CCSD(T) with measured sublimation enthalpies run on overall reaction MoF6(g) + (3/4) Si2H6(g) → Mo(s) + (3/2) SiF4(g) + (9/4) H2(g) finished: reaction enthalpy ΔH at T = 298 K = -9.41 eV
ωB97M(2) with measured sublimation enthalpies run on the reaction Ru(cod)(CO)3(g) + 8 HCOOH(g) → Ru(s) + 19 CO(g) + 14 H2(g), cod: 1,5-cyclooctadiene (remark: the same calculation in ωB97M-V missed its lab check) finished: reaction enthalpy ΔH at T = 298 K = 14.24 eV